Ba3RuSb2O6 (P-3m1) / PBEsol / atomic volume: 16.5 Å³/atom